DFT results

According to r2SCAN, B diffusion along the Σ3 (110) twist grain boundary in bcc Mo (remark: this method missed its lab check) has an E_segr vs the solute in its ground-state site in bulk Mo (<0 = bound) of -1.27 eV.